* step in which adsorbed CH2CCH2 and adsorbed O react to give adsorbed CH2CCH and adsorbed OH on Ru(0001): r2SCAN+rVV10//rev-vdW-DF2 (remark: not checked against measurements) ΔE_rxn (species adsorbed separately) 0.24 eV
* SiHN(CH3)2* → N(CH3)2* + SiH* on Mo(111): rev-vdW-DF2 (remark: not checked against measurements) ΔE_rxn (species adsorbed separately) -0.20 eV
* amorphous Si3N4 with 4.3 NH2 and 4.3 NH per nm², reaction [C2H2N3]* + HfCp(NMe2)3 → NMe2* + [C2H2N3]Hf(C5H5)(NMe2)2 (HfCp(NMe2)3 = (cyclopentadienyl)tris(dimethylamido)hafnium) at a full inhibitor layer of 1,2,4-triazole (bound by triazole + NH2* → C2H2N3* + NH3; 3.4 per nm²), less one molecule per cell,, 1.16 nm² cell: optB88-vdW//r2SCAN+rVV10 (remark: not checked against measurements; its edge-sharing tetrahedra may be unusually reactive; one patch of a glass that a learned potential made; the slab has a lower form) adsorbed-product state energy with respect to the isolated reactants -1.51 eV, overall reaction energy, separated reactants to separated products -0.71 eV
* amorphous SiO2 with 4.1×10¹⁴ OH/cm², reaction O-H* + RuO4 → O-RuO3(OH)* at a full inhibitor layer of octylphosphonic acid (bound by OctPO3H2 + OH* → PC8H18O3* + H2O; 4.1 per nm²), less one molecule per cell,, lateral cell area: 1.45 nm²: optB88-vdW//r2SCAN+rVV10 (remark: not checked against measurements; one patch of a glass that a learned potential made; the reference layer relaxed to a lower form; the slab has a lower form) adsorbed-product state energy with respect to the isolated reactants 0.68 eV